Calculations on V3O4 [I4/mmm, no. 139] (cell parameters taken from Ti3O4) with r²SCAN (remark: doubtful: the cells may be in different spin or electronic states, so their differences needn't come from the stated change) yield a ⟨dNN⟩ of 2.009 Å and a ⟨dNN⟩ (V site, 6-fold coordination) of 2.047 Å.
Calculations on CuPt [P4mm, no. 99] with HSE06 yield a DOS near EF (about ±0.2 eV) of 0.402 states/eV per atom.
With HISS, we obtain for InPdPt [C2/m, no. 12] (applied [010]–[001] shear of +3.6%) a DOS near EF (about ±0.2 eV) of 0.226 states/eV per atom, a strain-induced change in total energy of 4.672 meV atom⁻¹ and a stress in shear of 2.525 GPa.
With r²SCAN, we obtain for Co2Mo [Immm, no. 71] ((001) biaxial strain, ε = +1%) (remark: without LO-TO splitting) a highest phonon wavenumber at q = 0 (without LO–TO splitting) of 254 1/cm.
Calculations on SnMnNa2Se4 [I-4, no. 82] with HSE06 (remark: doubtful: it relaxed to a cell whose proportions differ from the given one's by over 8%) yield an average volume per atom of 29.9 A^3/atom.
With mBEEF, we obtain for MnCuPt8 [P4/m] (remark: not the ground state) a DOS near EF (about ±0.4 eV) of 1.011 states/eV per atom, a near-EF spin polarization of 3.63 % and a max. atomic spin moment ms of 4.116 Bohr magnetons.
With MS2, we obtain for Al2RhZr [Cmcm, no. 63] a DOS near EF (about ±0.2 eV) of 0.583 states/eV per atom.
Calculations on Pb6S3SeTe2 [C2/m, no. 12] with PBEsol yield a cell length a of 14.32 Å, a length of lattice vector b of 4.324 Å, a lattice parameter c of 12.23 Å, a density of 8.109 g/cm^3, a ⟨dNN⟩ of 2.998 Å and a β angle of the conventional unit cell of 115.2 degrees.